Calculated properties

* cubic Na<sub>3</sub>TaO<sub>4</sub> (sodium orthotantalate) (I-43m): HSE06 hybrid DFT total magnetic moment per atom 0.00 Bohr magnetons per atom
* rhombohedral TiIn<sub>4</sub>Lu<sub>15</sub>N<sub>20</sub> (R3m): r2SCAN meta-GGA total magnetic moment per atom 0.00 Bohr magnetons per atom